Pr7O8Te2 in R-3m by r2SCAN+D4 -> density 6.93 g cm⁻³, energy relative to the most stable decomposition products 131 meV per atom, DOS at EF 0.27 per eV per atom
CsInSbTe in C2/c by r2SCAN+rVV10 -> density 4.87 g cm⁻³, energy relative to the most stable decomposition products 57 meV per atom, atomization energy per atom 2.85 eV atom⁻¹
TaNb3Pt4In3Ga in #111 by r2SCAN+rVV10 -> density 11.73 g cm⁻³, atomization energy per atom 5.90 eV atom⁻¹
CsThCuPo3 in #11 by r2SCAN+rVV10 -> density 7.40 g cm⁻³, atomization energy per atom 3.97 eV atom⁻¹
CsAgTe in #51 by r2SCAN meta-GGA -> density 4.92 g cm⁻³, energy relative to the most stable decomposition products 30 meV per atom, atomization energy per atom 2.70 eV atom⁻¹
Mg3P2 in P42/nmc by r2SCAN meta-GGA -> density 2.06 g cm⁻³, energy relative to the most stable decomposition products 24 meV per atom, atomization energy per atom 3.18 eV atom⁻¹; vs observed: Mg3P2 (cubic, anti-Mn2O3 type, Ia-3): density = 2.06 g/cm³
BaCaMgMoO6 in #146 by r2SCAN meta-GGA -> density 5.21 g cm⁻³, atomization energy per atom 5.69 eV atom⁻¹
MnGaSbO6 in #102 by r2SCAN+U -> density 6.16 g cm⁻³, energy relative to the most stable decomposition products 1 meV per atom
Ta28Sb5Se4 in #111 by r2SCAN meta-GGA -> density 13.05 g cm⁻³, energy relative to the most stable decomposition products 103 meV per atom, atomization energy per atom 6.81 eV atom⁻¹, DOS at EF 0.73 per eV per atom
Hf3Co4Sb3 in #156 by r2SCAN meta-GGA -> density 11.07 g cm⁻³, energy relative to the most stable decomposition products 149 meV per atom, atomization energy per atom 5.04 eV atom⁻¹, DOS at EF 0.16 per eV per atom
Ba6Ag5Te9 in #8 by r2SCAN meta-GGA -> density 5.71 g cm⁻³, energy relative to the most stable decomposition products 60 meV per atom, atomization energy per atom 3.61 eV atom⁻¹, DOS at EF 0.37 per eV per atom
Sb2SiTe4 in R-3m by rev-vdW-DF2 -> density 6.10 g cm⁻³, energy relative to the most stable decomposition products 72 meV per atom
Ag2GaAlTe4 in #82 by r2SCAN+rVV10 -> density 5.64 g cm⁻³, energy relative to the most stable decomposition products 0 meV per atom, atomization energy per atom 3.22 eV atom⁻¹
AgMnTeO6 in #5 by r2SCAN+U -> density 6.00 g cm⁻³, energy relative to the most stable decomposition products -11 meV per atom
Mg2NiIn8 in #123 by r2SCAN meta-GGA -> density 6.80 g cm⁻³, energy relative to the most stable decomposition products 36 meV per atom, atomization energy per atom 2.56 eV atom⁻¹, DOS at EF 0.41 per eV per atom
B15PN16 in #36 by HSE06+D3 -> density 2.38 g cm⁻³
Gd8AgGa7O24 in #2 by HSE06 hybrid DFT -> density 8.09 g cm⁻³, energy relative to the most stable decomposition products 83 meV per atom
KZr2O2N in P63mc by DFT (PBEsol) -> density 5.62 g cm⁻³, energy relative to the most stable decomposition products 29 meV per atom
HfZr2Ge in #86 by DFT (PBEsol) -> density 8.94 g cm⁻³, energy relative to the most stable decomposition products 44 meV per atom, DOS at EF 0.98 per eV per atom
BiReO4 in #63 by r2SCAN meta-GGA -> density 9.57 g cm⁻³, energy relative to the most stable decomposition products 3 meV per atom, atomization energy per atom 5.11 eV atom⁻¹, DOS at EF 0.17 per eV per atom
cesium pertechnetate (CsTcO4) in #60 by r2SCAN+rVV10 -> density 4.00 g cm⁻³, energy relative to the most stable decomposition products 24 meV per atom, atomization energy per atom 4.99 eV atom⁻¹
YAu4In5Sn2 in #111 by DFT (PBEsol) -> density 9.73 g cm⁻³, energy relative to the most stable decomposition products 58 meV per atom, DOS at EF 0.40 per eV per atom
CsNa2P11 in R32 by r2SCAN meta-GGA -> density 2.25 g cm⁻³, energy relative to the most stable decomposition products 15 meV per atom, atomization energy per atom 3.20 eV atom⁻¹
CsNaCa2Re2O10 in P4/nmm by DFT (PBEsol) -> density 4.50 g cm⁻³, energy relative to the most stable decomposition products 5 meV per atom
ScInI6 in #162 by r2SCAN meta-GGA -> density 4.44 g cm⁻³, energy relative to the most stable decomposition products 40 meV per atom, atomization energy per atom 2.75 eV atom⁻¹
LuAcS3 in #62 by r2SCAN+rVV10 -> density 7.00 g cm⁻³, energy relative to the most stable decomposition products 19 meV per atom, atomization energy per atom 6.01 eV atom⁻¹
rutile vanadium dioxide in #136 by DFT (PBEsol) -> density 4.78 g cm⁻³, energy relative to the most stable decomposition products -9 meV per atom, DOS at EF 0.49 per eV per atom; vs observed: density = 4.65 g/cm³ (C4 (rutile type))
V3B4 in #71 by r2SCAN meta-GGA -> density 5.51 g cm⁻³, energy relative to the most stable decomposition products 6 meV per atom, atomization energy per atom 6.42 eV atom⁻¹, DOS at EF 0.38 per eV per atom; vs observed: density = 5.43 g/cm³ (orthorhombic, theoretical density)
RbSc3Ru2Sn in #139 by r2SCAN meta-GGA -> density 5.36 g cm⁻³, energy relative to the most stable decomposition products 65 meV per atom, atomization energy per atom 4.60 eV atom⁻¹, DOS at EF 0.59 per eV per atom
Ni4Si3B in Pm by r2SCAN meta-GGA -> density 6.23 g cm⁻³, energy relative to the most stable decomposition products 114 meV per atom, DOS at EF 0.24 per eV per atom
Ta3Ir12Ge2 in #21 by DFT (PBEsol) -> density 19.53 g cm⁻³, energy relative to the most stable decomposition products 68 meV per atom, DOS at EF 0.47 per eV per atom
Ca2HfO4 in Pmc21 by r2SCAN meta-GGA -> density 5.55 g cm⁻³, atomization energy per atom 6.60 eV atom⁻¹